Calculated properties

[r2SCAN+rVV10] amorphous sp²-bonded BN, reaction B-N + H2S → B-SH + H-N of one molecule with one B-N bond, at one 1.46 Å bond picked as typical, with the attacked B bonded to 3 N, and the leaving N to 3 B at angles of 121° and 129° to the bond, in the product (remark: the glass is a bond-switching model): distance between the attacked B and the leaving N = 2.50 Å, B(attacked)–S(molecule) distance = 1.80 Å, separation between the incoming molecule's S and the transferred H = 2.58 Å, interatomic distance between the departing N and the migrating H = 1.01 Å